Within r²SCAN ΔSCF on r²SCAN+rVV10 geometries, a Si atom (in a molecule with no bond to the surface; bonded to O and 3 C) of intact adsorbed SiMe3(OMe) on (101)-oriented α-cristobalite SiO2 with a single-silanol surface concentration of 4.9 × 10¹⁴ cm⁻² (coverage 0.61 per nm²) (remark: not checked against measurements) is found to have a core-level Si 2p3/2 binding-energy shift (relative to Si bonded to O and 3 C in gaseous SiMe3(OMe)) of 0.18 eV, an initial-state part of the Si 2p3/2 shift (relative to Si bonded to O and 3 C in gaseous SiMe3(OMe)) of 0.81 eV and a final-state (screening) part of the Si 2p3/2 shift (relative to Si bonded to O and 3 C in gaseous SiMe3(OMe)) of -0.63 eV.